{"compound": "Ca₂MgSbBi", "space_group": "Cmc2₁", "method": "MACE-MPA-0 (machine-learned potential)", "shear modulus (Hill average) [GPa]": 21.78, "Young's modulus (Hill average) [GPa]": 54.03, "Poisson's ratio (Hill average)": 0.240, "longitudinal speed of sound in a polycrystal [km/s]": 3.683, "transverse speed of sound in a polycrystal [km/s]": 2.154, "elastic Debye temperature [K]": 226.9}
{"compound": "Ag2PdSn", "space_group": "P3m1", "method": "PET-OMat-S (machine-learned potential)", "shear modulus (Hill average) [GPa]": 14.80, "Young's modulus (Hill average) [GPa]": 41.71, "elastic constant C11 [GPa]": 83.77, "elastic constant C12 [GPa]": 64.68, "elastic constant C13 [GPa]": 72.40, "elastic constant C33 [GPa]": 128.3}
{"compound": "Ba₂PbS₃", "space_group": "P-3m1", "system": "cell parameters taken from Ba₂CaS₃", "method": "PBEsol", "shear modulus (Hill average) [GPa]": 27.81, "Young's modulus (Hill average) [GPa]": 72.38, "elastic constant C11 [GPa]": 94.93, "elastic constant C12 [GPa]": 34.61, "elastic constant C13 [GPa]": 50.63}
{"compound": "LiAgScAlS4", "space_group": "I-4", "system": "on the lattice of LiAgAlGaS4", "method": "PET-OMat-S (machine-learned potential)", "shear modulus (Hill average) [GPa]": 12.25, "Young's modulus (Hill average) [GPa]": 34.41, "elastic constant C11 [GPa]": 74.83, "elastic constant C12 [GPa]": 58.87, "elastic constant C13 [GPa]": 53.56, "elastic constant C33 [GPa]": 62.68}
{"compound": "Sc₃FeSe₆", "space_group": "R-3", "method": "r²SCAN", "shear modulus (Hill average) [GPa]": 24.67, "Young's modulus (Hill average) [GPa]": 65.70, "elastic constant C11 [GPa]": 97.77, "elastic constant C12 [GPa]": 43.63, "elastic constant C13 [GPa]": 51.20, "elastic constant C33 [GPa]": 98.39}
{"compound": "Nb₄ZnAlC₂", "space_group": "P-6m2", "method": "PET-OMat-S (machine-learned potential)", "shear modulus (Hill average) [GPa]": 85.31, "Young's modulus (Hill average) [GPa]": 215.3, "elastic constant C11 [GPa]": 268.4, "elastic constant C12 [GPa]": 84.44, "elastic constant C13 [GPa]": 107.7, "elastic constant C33 [GPa]": 222.6}
{"compound": "TaAg₅", "space_group": "P4/mmm", "method": "SevenNet-l3i5 (machine-learned potential)", "shear modulus (Hill average) [GPa]": 23.46, "Young's modulus (Hill average) [GPa]": 65.85, "elastic constant C11 [GPa]": 155.5, "elastic constant C12 [GPa]": 85.84, "elastic constant C13 [GPa]": 101.7, "elastic constant C33 [GPa]": 134.1}
{"compound": "NaCd₂InS₄", "space_group": "I-42m", "system": "cell parameters taken from AgCd₂InS₄", "method": "PET-MAD-S 1.6+D3(BJ) (machine-learned potential)", "shear modulus (Hill average) [GPa]": 9.21, "Young's modulus (Hill average) [GPa]": 26.31, "elastic constant C11 [GPa]": 67.23, "elastic constant C12 [GPa]": 58.01, "elastic constant C13 [GPa]": 57.52, "elastic constant C33 [GPa]": 65.24}
{"compound": "IrPTe", "space_group": "Pmn2₁", "method": "PBEsol", "shear modulus (Hill average) [GPa]": 91.44, "Young's modulus (Hill average) [GPa]": 231.4, "Poisson's ratio (Hill average)": 0.265, "longitudinal speed of sound in a polycrystal [km/s]": 5.286, "transverse speed of sound in a polycrystal [km/s]": 2.988}
{"compound": "Pb₂HgSSe₂", "space_group": "Cmc2₁", "method": "r²SCAN", "shear modulus (Hill average) [GPa]": 13.54, "Young's modulus (Hill average) [GPa]": 34.12, "Poisson's ratio (Hill average)": 0.261, "longitudinal speed of sound in a polycrystal [km/s]": 2.320, "transverse speed of sound in a polycrystal [km/s]": 1.320}
{"compound": "TaVPt₂", "space_group": "P4/mmm", "method": "PET-OMat-S (machine-learned potential)", "shear modulus (Hill average) [GPa]": 123.3, "Young's modulus (Hill average) [GPa]": 313.5, "elastic constant C11 [GPa]": 481.9, "elastic constant C12 [GPa]": 62.48, "elastic constant C13 [GPa]": 141.8, "elastic constant C33 [GPa]": 400.5}
{"compound": "LuAg₅", "space_group": "C2/m", "method": "SevenNet-0 (machine-learned potential)", "shear modulus (Hill average) [GPa]": 18.65, "Young's modulus (Hill average) [GPa]": 51.79, "Poisson's ratio (Hill average)": 0.388, "longitudinal speed of sound in a polycrystal [km/s]": 3.160, "transverse speed of sound in a polycrystal [km/s]": 1.350, "elastic Debye temperature [K]": 169.3}
{"compound": "CaTcF6", "space_group": "Fm-3m", "method": "PET-MAD-S 1.6 (machine-learned potential)", "shear modulus (Hill average) [GPa]": 22.04, "Young's modulus (Hill average) [GPa]": 58.90, "energy relative to the P312 structure [meV/atom]": -6.28, "Poisson's ratio (Hill average)": 0.337}
{"compound": "LaRh2P", "space_group": "Cmmm", "method": "MACE-MPA-0 (machine-learned potential)", "shear modulus (Hill average) [GPa]": 52.48, "Young's modulus (Hill average) [GPa]": 140.2, "Poisson's ratio (Hill average)": 0.336, "longitudinal speed of sound in a polycrystal [km/s]": 5.024, "transverse speed of sound in a polycrystal [km/s]": 2.496, "elastic Debye temperature [K]": 315.2}
{"compound": "HfTiNbGe", "space_group": "P4mm", "method": "PET-MAD-S 1.6 (machine-learned potential)", "shear modulus (Hill average) [GPa]": 40.36, "Young's modulus (Hill average) [GPa]": 109.0, "elastic constant C11 [GPa]": 145.9, "elastic constant C12 [GPa]": 115.9, "elastic constant C13 [GPa]": 95.89, "elastic constant C33 [GPa]": 181.0}
{"compound": "PbSrPBr", "space_group": "R3m", "method": "PBEsol", "shear modulus (Hill average) [GPa]": 15.36, "Young's modulus (Hill average) [GPa]": 38.81, "elastic constant C11 [GPa]": 62.66, "elastic constant C12 [GPa]": 17.79, "elastic constant C13 [GPa]": 16.73}
{"compound": "AlB₂P₂Sb", "space_group": "P3m1", "method": "PBEsol", "shear modulus (Hill average) [GPa]": 74.22, "Young's modulus (Hill average) [GPa]": 180.9, "elastic constant C11 [GPa]": 207.2, "elastic constant C12 [GPa]": 52.17, "elastic constant C13 [GPa]": 47.48}
{"compound": "Sn₂BO₃Br", "space_group": "P321", "system": "cell parameters taken from Pb₂BO₃Br", "method": "MACE-MPA-0 (machine-learned potential)", "shear modulus (Hill average) [GPa]": 9.93, "Young's modulus (Hill average) [GPa]": 25.48, "elastic constant C11 [GPa]": 49.20, "elastic constant C12 [GPa]": 29.43, "elastic constant C13 [GPa]": 2.51, "elastic constant C33 [GPa]": 27.73}
{"compound": "Sc2Ru4GaTl", "space_group": "P4/mmm", "method": "PET-MAD-S 1.6 (machine-learned potential)", "shear modulus (Hill average) [GPa]": 62.23, "Young's modulus (Hill average) [GPa]": 166.1, "elastic constant C11 [GPa]": 246.1, "elastic constant C12 [GPa]": 122.0, "elastic constant C13 [GPa]": 128.5, "elastic constant C33 [GPa]": 254.3}
{"compound": "CaAg₆Sb₂", "space_group": "P4/mmm", "method": "MACE-MPA-0 (machine-learned potential)", "shear modulus (Hill average) [GPa]": 8.25, "Young's modulus (Hill average) [GPa]": 23.59, "elastic constant C11 [GPa]": 74.22, "elastic constant C12 [GPa]": 34.08, "elastic constant C13 [GPa]": 56.53, "elastic constant C33 [GPa]": 82.77}
{"compound": "LuNiSi", "space_group": "I4₁md", "method": "MACE-MPA-0 (machine-learned potential)", "shear modulus (Hill average) [GPa]": 36.29, "Young's modulus (Hill average) [GPa]": 97.98, "elastic constant C11 [GPa]": 130.8, "elastic constant C12 [GPa]": 85.65, "elastic constant C13 [GPa]": 98.10, "elastic constant C33 [GPa]": 169.5}
{"compound": "HfNb₆P₄", "space_group": "P-6m2", "method": "MACE-MPA-0 (machine-learned potential)", "remark": "doubtful: the cell is unstable against strain in DFT", "shear modulus (Hill average) [GPa]": 76.48, "Young's modulus (Hill average) [GPa]": 205.8, "elastic constant C11 [GPa]": 305.2, "elastic constant C12 [GPa]": 182.3, "elastic constant C13 [GPa]": 168.5, "elastic constant C33 [GPa]": 346.3}
{"compound": "RhFeNi₂O₆", "space_group": "R3", "system": "R3 site ordering, fraction of unlike pairs = 50%", "method": "SevenNet-0 (machine-learned potential)", "shear modulus (Hill average) [GPa]": 49.91, "Young's modulus (Hill average) [GPa]": 131.7, "elastic constant C11 [GPa]": 181.5, "elastic constant C12 [GPa]": 90.53, "elastic constant C13 [GPa]": 88.89, "elastic constant C33 [GPa]": 189.7}
{"compound": "Mg₂SnTe₃", "space_group": "P-3m1", "method": "MACE-MPA-0 (machine-learned potential)", "shear modulus (Hill average) [GPa]": 23.54, "Young's modulus (Hill average) [GPa]": 59.07, "elastic constant C11 [GPa]": 67.81, "elastic constant C12 [GPa]": 24.15, "elastic constant C13 [GPa]": 26.96, "elastic constant C33 [GPa]": 69.44}
{"compound": "Al₃Se₂S", "space_group": "P3m1", "system": "at 3 gigapascals", "method": "rev-vdW-DF2", "shear modulus (Hill average) [GPa]": 27.82, "Young's modulus (Hill average) [GPa]": 70.98, "elastic constant C11 [GPa]": 114.2, "elastic constant C12 [GPa]": 36.93, "elastic constant C13 [GPa]": 26.28}
{"compound": "Al7P2As3N2", "space_group": "R3m", "method": "PET-OMat-S (machine-learned potential)", "shear modulus (Hill average) [GPa]": 28.38, "Young's modulus (Hill average) [GPa]": 76.49, "elastic constant C11 [GPa]": 108.1, "elastic constant C12 [GPa]": 77.78, "elastic constant C13 [GPa]": 48.99, "elastic constant C33 [GPa]": 193.7}
{"compound": "Mg4Se3S", "space_group": "P-43m", "method": "SevenNet-0 (machine-learned potential)", "shear modulus (Hill average) [GPa]": 17.87, "Young's modulus (Hill average) [GPa]": 47.71, "elastic constant C11 [GPa]": 62.08, "elastic constant C12 [GPa]": 41.15, "elastic constant C44 [GPa]": 25.57, "Poisson's ratio (Hill average)": 0.335}
{"compound": "V₅CdC₂", "space_group": "Immm", "method": "PET-OMat-S (machine-learned potential)", "shear modulus (Hill average) [GPa]": 66.74, "Young's modulus (Hill average) [GPa]": 178.2, "Poisson's ratio (Hill average)": 0.335, "longitudinal speed of sound in a polycrystal [km/s]": 6.349, "transverse speed of sound in a polycrystal [km/s]": 3.165, "elastic Debye temperature [K]": 459.4}
{"compound": "Nb₃Ru₄Al", "space_group": "R-3m", "method": "PBEsol", "shear modulus (Hill average) [GPa]": 54.62, "Young's modulus (Hill average) [GPa]": 152.8, "elastic constant C11 [GPa]": 368.0, "elastic constant C12 [GPa]": 204.6, "elastic constant C13 [GPa]": 186.9, "elastic constant C33 [GPa]": 372.3}
{"compound": "BiGa₂FeO₆", "space_group": "R3", "method": "MACE-MPA-0 (machine-learned potential)", "remark": "not the ground state", "shear modulus (Hill average) [GPa]": 52.56, "Young's modulus (Hill average) [GPa]": 140.4, "elastic constant C11 [GPa]": 250.0, "elastic constant C12 [GPa]": 134.4, "elastic constant C13 [GPa]": 83.66, "elastic constant C33 [GPa]": 200.2}
{"compound": "Mn₂FeMoO₆", "space_group": "R3", "method": "MACE-MPA-0 (machine-learned potential)", "shear modulus (Hill average) [GPa]": 32.35, "Young's modulus (Hill average) [GPa]": 88.24, "elastic constant C11 [GPa]": 177.1, "elastic constant C12 [GPa]": 99.80, "elastic constant C13 [GPa]": 65.34, "elastic constant C33 [GPa]": 162.7}
{"compound": "Ir3Pt4", "space_group": "Imm2", "method": "SevenNet-0 (machine-learned potential)", "shear modulus (Hill average) [GPa]": 54.06, "Young's modulus (Hill average) [GPa]": 151.9, "Poisson's ratio (Hill average)": 0.405, "longitudinal speed of sound in a polycrystal [km/s]": 4.009, "transverse speed of sound in a polycrystal [km/s]": 1.601, "elastic Debye temperature [K]": 217.7}